Simulation summary

- Fe2Pt (I4/mmm), (1 0 3)-oriented surface: DFT-r2SCAN vacuum work function 4.77 eV
- Sr2Rh3Zn (R-3m), (11-23) surface: DFT-r2SCAN vacuum work function 3.05 eV